{"formula": "Cl/Rh(100) adlayer system with atomic Cl", "case": "surface cell area 1.16 nm²", "xc": "RPBE//rev-vdW-DF2", "remark": "lies above a mixture of thinner and denser layers in rev-vdW-DF2", "mean formation energy per adsorbate (11.2 per nm², against Cl2(g)) [eV]": -0.90}
{"formula": "CHC adlayer on the Al/Cu-terminated (101) surface of θ-CuAl2", "case": "surface cell area 1.41 nm²", "xc": "optB88-vdW//rev-vdW-DF2", "remark": "not checked against measurements", "mean formation energy per adsorbate (0.7 per nm², against CH4(g) and H2(g)) [eV]": 3.37, "mean formation energy per adsorbate (2.8 per nm², against CH4(g) and H2(g)) [eV]": 3.18, "mean formation energy per adsorbate (4.3 per nm², against CH4(g) and H2(g)) [eV]": 3.17}
{"formula": "I adatom overlayer on Al/Ru-terminated RuAl(110)", "case": "surface cell area 1.01 nm²", "xc": "r²SCAN+rVV10//rev-vdW-DF2", "remark": "not checked against measurements; the slab's lower magnetic state isn't used", "mean formation energy per adsorbate (1.0 per nm², against I2(g)) [eV]": -2.34, "mean formation energy per adsorbate (2.0 per nm², against I2(g)) [eV]": -2.44, "mean formation energy per adsorbate (3.0 per nm², against I2(g)) [eV]": -2.41, "mean formation energy per adsorbate (3.9 per nm², against I2(g)) [eV]": -2.41, "mean formation energy per adsorbate (4.9 per nm², against I2(g)) [eV]": -2.28, "mean formation energy per adsorbate (5.9 per nm², against I2(g)) [eV]": -2.17}